Computed values

Formula & Space group & Theory & Volume [Å³ per atom] \\
\hline
WRuNi2 & P4/mmm & GGA-PBEsol & 12.4 \\